First-principles data

[r²SCAN] TiRuSi (Pnma, no. 62), (112)-oriented surface: work function φ = 4.5 eV
[r²SCAN] FeNiBe2 (P4/mmm, no. 123), (101)-oriented surface: work function φ = 4.6 eV
[r²SCAN] TaW (Cmmm, no. 65), (131)-oriented surface: work function φ = 4.8 eV
[r²SCAN] ReRuOs (Cmcm, no. 63), (110)-oriented surface: work function φ = 4.8 eV
[r²SCAN] Pd3S (R32), (10-11) surface: work function φ = 4.9 eV
[r²SCAN] TiTa5W5B2 (Amm2, no. 38), (110)-oriented surface: work function φ = 4.8 eV
[r²SCAN] Sc3Al8Ge (C2/m), (100) surface: work function φ = 3.9 eV
[r²SCAN] D019 ZrNi3, (0001)-oriented surface, NM calculation: work function φ = 4.6 eV
[r²SCAN] Co3P (P4/nmm, no. 129), (101)-oriented surface: work function φ = 4.4 eV
[r²SCAN] VRu3C (Pm-3m, no. 221), (310)-oriented surface: work function φ = 4.4 eV
[r²SCAN] L12 ScIn3, (111)-oriented surface: work function φ = 4.1 eV
[r²SCAN] CaCo4 (I4/mmm, no. 139), (105)-oriented surface: work function φ = 3.5 eV
[r²SCAN] ScZr4Os5 (C2/m), (510) surface: work function φ = 4.3 eV
[r²SCAN] MoRuP2 (P63/mmc, no. 194), (10-14)-oriented surface: work function φ = 5.0 eV
[r²SCAN] Zr3GeO (Cmcm, no. 63), (132)-oriented surface: work function φ = 3.5 eV
[r²SCAN] TiFe3Si2 (P-3m1, no. 164), (10-12)-oriented surface, NM calculation: work function φ = 4.7 eV
[r²SCAN] TiGe2 (P6222, no. 180), (11-21)-oriented surface: work function φ = 4.2 eV
[r²SCAN] CrRuB4 (Pmma, no. 51), (011)-oriented surface, NM calculation: work function φ = 4.5 eV
[r²SCAN+rVV10] PbTb5Te5 (C2/m, no. 12), (101)-oriented surface: work function φ = 3.7 eV
[PBEsol] InGa (P4/mmm, no. 123), (101)-oriented surface: work function φ = 4.0 eV
[r²SCAN] 4H-BaRuO3 (P63/mmc), (10-10) surface: work function φ = 2.7 eV
[r²SCAN] Sr3HfV2O9 (P-3m1, no. 164), (10-10)-oriented surface: work function φ = 3.8 eV
[r²SCAN] Y2NiZn (Fm-3m), (331) surface, no spin: work function φ = 3.3 eV
[PBEsol] YBeAl (P-6m2), (11-22) surface: work function φ = 3.5 eV